First-principles data

crystal	system	theory	remark	specific resistance added to the clean boundary's [fΩ m²]	specific resistance [fΩ m²]	mean electron reflection probability [%]	Landauer conductance per area [×10¹⁵ S/m²]
Cl-containing symmetric tilt CSL boundary Σ13 (431)[-111] in fcc-Cu	on Cu sites, solute coverage 3.07 atoms/nm²	r²SCAN + Landauer transport	this method missed its lab check on pure metals' clean boundaries; may not be converged	0.484	0.626	41.9	0.6700
F at the grain boundary of a Σ13 (510)[001] symmetric tilt bicrystal of bcc Mo	interstitial occupancy, solute areal density of 3.95×10¹⁴ cm⁻²	PBEsol + Landauer transport	the same calculation in r2SCAN missed its lab check on pure metals' clean boundaries; may not be converged	0.618	1.18	60.0	0.5088
Mg occupying Ni sites at a symmetric tilt boundary in CsCl-type NiAl (Σ = 5, boundary plane (310), tilt axis [001])	number of solute atoms per unit GB area = 3.86 nm⁻²	LAK + Landauer transport	the same calculation in r2SCAN missed its lab check on pure metals' clean boundaries; the solute changed the boundary's structure; may not be converged	0.365	0.959	48.9	0.5099
C impurity at the hcp Ru (11-21)[1-100] symmetric tilt GB	interstitial occupancy, solute areal density of 2.39×10¹⁴ cm⁻²	LAK + Landauer transport	the same calculation in r2SCAN missed its lab check on pure metals' clean boundaries	0.148	0.546	46.2	0.8457